crystal  system  functional  remark  result
Zn/Hf co-substituted AlN in the layered hexagonal phase, kept flat, with cation-site fractions of 16.7% and 16.7%, respectively  in-plane lattice fixed to that of wurtzite (0001) at 0% biaxial strain, one Al32Zn8Hf8N48 special quasirandom structure  HSE06 on r2SCAN+rVV10 geometries  this method missed its lab check  calculated E_gap (counting any defect levels) 2.16 eV
perovskite CaTiO3:Ba,Hf (1 Ba_Ca + 1 Hf_Ti per 8 f.u.)  stress-free P1 structure, one SQS configuration  DD-PBE0 on r2SCAN+rVV10 geometries  not checked against measurements  calculated E_gap 4.12 eV
zb-Zn0.67Mg0.33O:Sr with Sr on 16.7% of cation sites  zero pressure, one Zn24Mg16Sr8O48 SQS  r²SCAN  the same calculation in HSE06 missed its lab check  calculated E_gap (counting any defect levels) 2.21 eV
La:HfO2 in the non-polar Pbcn phase, with La on 6.25% of cation sites and compensating V_O on 1.56% of O sites  in-plane cell vectors of the polar phase's (111) plane scaled by +3% biaxial strain, own orientation of lowest energy, one special quasi-random Hf30La2O63 cell  r²SCAN  not checked against measurements  calculated E_gap (counting any defect levels) 3.95 eV
w-Zn0.67Mg0.33O with 4.17% Sc and 2.08% compensating vacancies on the cation sublattice  zero pressure, one Zn29Mg16Sc2O48 SQS  r²SCAN  the same calculation in HSE06 missed its lab check  calculated E_gap (counting any defect levels) 1.91 eV
wurtzite AlN with 8.33% Sb on the cation sublattice  zero pressure, one Al44Sb4N48 SQS  HSE06 on r2SCAN+rVV10 geometries  this method missed its lab check  calculated E_gap (counting any defect levels) 1.88 eV
layered hexagonal (held flat) AlN with Mg on 8.33% of the cation sites and Si on 8.33% of the cation sites  clamped to the wurtzite phase's (0001) plane at +2% biaxial strain, one quasi-random Al40Mg4Si4N48 cell  GGA-PBEsol  the same calculation in HSE06 missed its lab check  calculated E_gap (counting any defect levels) 3.09 eV
polar orthorhombic (Pca21) ZrO2 with Er on 6.25% of the cation sites and compensating vacancies on 1.56% of the O sites  film orientation (111), biaxial strain +2%, one Zr30Er2O63 SQS, switching path: uniform, via Pbcm, oxygen through the cation planes  HSE06 on r2SCAN+rVV10 geometries  4f levels left out  calculated E_gap (at the transition state) 4.75 eV
Zn,W co-doped antipolar orthorhombic Pbca ZrO2 with 3.12% Zn and 3.12% W on the cation sites  zero pressure, one Zr30ZnWO64 SQS  HSE06 on r2SCAN+rVV10 geometries  not checked against measurements  calculated E_gap (counting any defect levels) 3.88 eV
Y/V co-doped tetragonal Hf0.5Zr0.5O2 (P42/nmc) with 9.38% Y and 9.38% V on the cation sites  zero pressure, one Hf13Zr13Y3V3O64 SQS  HSE06 on r2SCAN+rVV10 geometries  not checked against measurements  calculated E_gap (counting any defect levels) 3.63 eV
polar orthorhombic (Pca21) HfO2 with Pr on 12.5% of the cation sites and compensating vacancies on 3.12% of the O sites  fully relaxed, one Hf28Pr4O62 SQS, lowest unconstrained polarization switching pathway found for 32 f.u.  HSE06 on r2SCAN+rVV10 geometries  the polar phase is strongly distorted; 4f levels left out  calculated E_gap (at the transition state) 5.34 eV
polar orthorhombic (Pca21) HfO2 with Y on 12.5% of the cation sites and compensating vacancies on 3.12% of the O sites  (001)-oriented film at -2% epitaxial strain, biaxial, one Hf28Y4O62 special quasirandom structure, uniform switching through the t-phase  HSE06 on r2SCAN+rVV10 geometries  -  calculated E_gap (at the transition state) 5.67 eV